Calculated properties

Compound & Space group & System & Theory & Calculated energy band gap [eV] \\
\hline
LiSbP2O7 & No. 4 & - & DD-r2SCANH with spin-orbit coupling & 7.24 \\
CsNaO & Pmn21 & - & G0W0 with spin-orbit coupling & 3.41 \\
K2TeSe2 & No. 71 & - & r2SCAN+rVV10 & 0.69 \\
GaBN2 & I-42d & - & DFT-HSE06 & 4.23 \\
LuWN3 & No. 33 & - & DFT-HSE06 & 2.22 \\
SrUON2 & P4/mmm & - & DFT-HSE06 & 1.60 \\
GaTeBr & No. 58 & - & DFT-HSE06 & 2.93 \\
LiZnGaO3 & No. 36 & - & DFT-HSE06 & 3.87 \\
gillardite (Cu3Ni(OH)6Cl2) & - & - & DFT-r2SCAN & 0.91 \\
HfZr2N3 & No. 164 & - & DFT-r2SCAN & 0.00 \\
Sr3WO6 & P21/c & - & G0W0 with spin-orbit coupling & 5.06 \\
SrGaHfN3 & No. 63 & - & r2SCAN+rVV10 & 1.98 \\
KTlWO4 & No. 2 & - & DFT-HSE06 & 5.02 \\
SiTeS & No. 9 & - & DFT-HSE06 & 2.44 \\
Li2SnSiS4 & No. 121 & start: r²SCAN & GW (G0W0 from r2SCAN) & 2.88 \\
CaMg2Bi2 & No. 194 & - & r2SCAN+rVV10 & 0.72 \\
La2Pd6B & No. 123 & - & DFT-r2SCAN & 0.00 \\
Tc3As7 & No. 229 & - & DFT-r2SCAN & 0.00 \\
MoTc3AlB4 & No. 25 & - & DFT-HSE06 & 0.00 \\
SrZnOS & No. 186 & - & DFT-HSE06 & 3.82 \\
TlSbF6 & No. 148 & - & DD-r2SCANH with spin-orbit coupling & 7.57 \\
ThTe2Se & Cmcm & - & r2SCAN+rVV10 & 0.00 \\
HfSe2S & No. 11 & - & HSE06+D3 & 0.89 \\
K3Ag3P2 & No. 166 & - & DD-r2SCANH with spin-orbit coupling & 2.09 \\